Q: What does r2SCAN+rVV10 give for Fe2ON [#8]?
A: The magnetization M is 0.00 Bohr magnetons per atom.

Task: estimate the r2SCAN+U result for Cs2Ni2As2O3(AsO4)2 [#1].
Answer: magnetization M 0.00 Bohr magnetons per atom

Task: estimate the DFT (r2SCAN) result for KAgZn2F6 [#123].
Answer: magnetization M 0.00 Bohr magnetons per atom

Q: What does hybrid DFT (HSE06) give for Li2Be(CO3)2 [#1]?
A: The magnetization M is 0.00 Bohr magnetons per atom.

Task: estimate the DFT (r2SCAN) result for Sc2HfFe6 [#141].
Answer: magnetization M 1.15 Bohr magnetons per atom

Q: What does rev-vdW-DF2 give for Ge2HF7 [#160]?
A: The magnetization M is 0.00 Bohr magnetons per atom.

Q: What does r2SCAN+rVV10 give for FeBrCl2 [#58]?
A: The magnetization M is 0.00 Bohr magnetons per atom.

Task: estimate the DFT (r2SCAN) result for TlAsTeO6 [#74].
Answer: magnetization M 0.00 Bohr magnetons per atom

Q: What does DFT (r2SCAN) give for CsF4 [#122]?
A: The magnetization M is 0.00 Bohr magnetons per atom.

Q: What does DFT (r2SCAN) give for Cs2HgF2 [#129]?
A: The magnetization M is 0.00 Bohr magnetons per atom.

Q: What does r2SCAN+rVV10 give for CsVBr3 [#221]?
A: The magnetization M is 0.00 Bohr magnetons per atom.

Q: What does r2SCAN+U give for Cr2V8O11 [P-1]?
A: The magnetization M is 0.00 Bohr magnetons per atom.